First-principles data

We ran r2SCAN with spin–orbit coupling on RbB3H8 (space group Cmcm, orthorhombic) and found that its valence-band spin splitting is 0.00 meV, its α (VB spin splitting) is 0.00 eV Å, its CB spin splitting is 0.00 meV and its conduction-band spin-splitting constant α is 0.00 eV Å.